formula, symmetry, functional, ⟨d⟩ from the Pb site to its 8 NNs [Å]
PbIn2Au3, "C2, #5", PBE, 3.028